ωB97M-V//ωB97X-D3(BJ) run on gaseous SeH(tBu), name: (tert-butyl)hydridoselenium (remark: the ion is at best metastable) finished: Se 4p share of the extra electron's orbital in the fragmented anion = 91 %, C 2p share of the extra electron's orbital in the fragmented anion = 6 %, root-mean-square radius of the extra electron's orbital in the fragmented anion = 1.8 Å
ωB97M-V//ωB97X-D3(BJ) run on gaseous SeH(NEtMe), name: (ethylmethylamido)hydridoselenium finished: Se 4p share of the extra electron's orbital in the fragmented anion = 94 %, root-mean-square radius of the extra electron's orbital in the fragmented anion = 1.7 Å
ωB97M-V//ωB97X-D3(BJ) run on gaseous SeHEt, name: ethylhydridoselenium (remark: the ion is at best metastable) finished: Se 4p share of the extra electron's orbital in the fragmented anion = 98 %, root-mean-square radius of the extra electron's orbital in the fragmented anion = 1.6 Å